## Ag2CdSnSeS3 (space group Cm, #8)
DD-RSH-CAM with spin-orbit coupling results
computed energy band gap: 1.48 eV

## inverse spinel dimagnesium titanate (space group Imma, #74)
DFT (r2SCAN) results
mass density: 3.56 g/cm³
decomposition energy (negative if stable): 26 meV per atom
E_coh: 5.92 eV atom⁻¹
measured: Mg2TiO4 (Fd-3m): density = 3.52 g/cm³ (293 K)

## Ni3Al15Ge4 (space group Im-3m, #229), (321) face, nonmagnetic calculation
DFT (r2SCAN) results
specific surface energy: 1.28 J/m2

## Ag2ZnSiTeSe3 (space group Cm, #8)
r2SCAN+rVV10 results
K0: 55 GPa